Computed values

SSe2Y2 in P-6m2, hexagonal, (11-20) surface, 4.4-Å-thick slab by PBE → surface energy σ 0.5 J m-2
gold oxide (Au2O3) in Fdd2, orthorhombic, (010) surface, 12.8-Å-thick slab by PBE (remark: doubtful: it includes the strain energy of another functional's geometry) → surface energy σ 1.1 J m-2
rutile O2Ru, (001) surface, 7.8-Å-thick slab by MACE-MPA-0 (machine-learned potential) → surface energy σ 1.7 J m-2
nickel oxide (NiO) in Fm-3m, cubic, (110) surface, 7.4-Å-thick slab by SevenNet-l3i5 (machine-learned potential) (remark: not the ground state) → surface energy σ 2.0 J m-2
Ni2Cu3 in C2/m, (001) surface, 15.9 Å film by EAM (force field) → surface energy σ 2.8 J m-2
K2PbSiTe4 in C2/m, (010) surface, 8.4 Å film by PET-MAD-S 1.6 (machine-learned potential) → surface energy σ -0.1 J m-2
scandium cobalt carbide (Sc3CoC4) in Immm, orthorhombic, (100) surface, 8.5-Å-thick slab by PW91 (remark: doubtful: it includes the strain energy of another functional's geometry) → surface energy σ 2.4 J m-2
C54 Ge2Ti in Fddd, orthorhombic, (010) surface, 10.8-Å-thick slab by PBE → surface energy σ 1.3 J m-2
lithium aluminum oxide (LiAlO2) in P41212, tetragonal, (001) surface, 14.1-Å-thick slab by PBEsol → surface energy σ 1.7 J m-2
intermetallic NiCu2 in Fm-3m, cubic, (111) surface, 6.3-Å-thick slab by MEAM (force field) → surface energy σ 1.0 J m-2
lead tin selenide (Pb4SnSe5) in I4/mmm, tetragonal, (100) surface, 8.6-Å-thick slab by PET-OMat-S (machine-learned potential) → surface energy σ 0.2 J m-2
strontium tin bismuth phosphide (Sr2SnBiP2) in P4mm, tetragonal, (110) surface, 9.4-Å-thick slab by MACE-MPA-0 (machine-learned potential) → surface energy σ 0.4 J m-2
In3P2As in I-4m2, (100) surface, 8.5 Å film by PBE → surface energy σ 0.5 J m-2
tantalum niobium silicide (Ta2NbSi6) in C222, orthorhombic, (001) surface, 19.7-Å-thick slab by RPBE (remark: doubtful: it includes the strain energy of another functional's geometry) → surface energy σ 2.3 J m-2
w-BN in P63mc, (11-20) surface, 6.4 Å film by PET-OMAD-S (machine-learned potential) → surface energy σ 2.5 J m-2
LaSi in Cmcm, (100) surface, 9.2 Å film by PBE → surface energy σ 1.2 J m-2
intermetallic TaW in Cmme, orthorhombic, (010) surface, 6.9-Å-thick slab by r2SCAN → surface energy σ 3.1 J m-2
niobium phosphide (NbP) in P-6m2, hexagonal, (11-20) surface, 9.9-Å-thick slab by PBEsol → surface energy σ 2.6 J m-2
A-type O3Y2, (0001) surface, 17.3-Å-thick slab by WC (remark: doubtful: it includes the strain energy of another functional's geometry) → surface energy σ 0.9 J m-2 [expt.: O3Y2 (cubic, Ia-3): mean surface energy 1.66 J/m² (surface enthalpy)]
GeSiW in I4mm, tetragonal, (100) surface, 6.5-Å-thick slab by PBEsol → surface energy σ 2.6 J m-2
indium gallium nitride (InGaN2) in R-3m, rhombohedral, (11-20) surface, 9.4-Å-thick slab by r2SCAN → surface energy σ 1.6 J m-2
delta′-NNb in P63/mmc, hexagonal, (10-10) surface, 10.3-Å-thick slab by PBE+D2 (remark: doubtful: it includes the strain energy of another functional's geometry) → surface energy σ 3.0 J m-2
PrAg2Si2 in I4/mmm, (100) surface, 4.2 Å film by PBE → surface energy σ 1.2 J m-2
molybdenum cobalt boride (MoCo2B4) in Immm, orthorhombic, (001) surface, 12.3-Å-thick slab by LDA → surface energy σ 2.9 J m-2
AsCaFe2P in I4mm, tetragonal, (100) surface, 7.8-Å-thick slab by PBE (remark: doubtful) → surface energy σ 1.6 J m-2
hexagonal CdTe, (10-10) surface, 7.9-Å-thick slab by PET-OMAD-S (machine-learned potential) → surface energy σ 0.2 J m-2
intermetallic Zr2Ag in I4/mmm, tetragonal, (001) surface, 6.0-Å-thick slab by EAM (force field) → surface energy σ 2.0 J m-2
In2Al2BAs5 in Cm, (010) surface, 7.9 Å film by PBEsol → surface energy σ 0.6 J m-2
intermetallic WMo in Cmmm, orthorhombic, (010) surface, 6.7-Å-thick slab by RPBE (remark: doubtful: it includes the strain energy of another functional's geometry) → surface energy σ 2.9 J m-2
Ta in Im-3m, cubic, (001) surface, 13.1-Å-thick slab by EAM (force field) → surface energy σ 2.0 J m-2 [expt.: Ta (Im-3m): mean surface energy 2.5 J/m² (solid at melting point)]
As2In4NP in R3m, rhombohedral, (11-20) surface, 8.1-Å-thick slab by PBEsol → surface energy σ 0.4 J m-2
wurtzite AlAs in P63mc, hexagonal, (10-10) surface, 3.4-Å-thick slab by PBE+D3(BJ) (remark: doubtful: it includes the strain energy of another functional's geometry) → surface energy σ 0.8 J m-2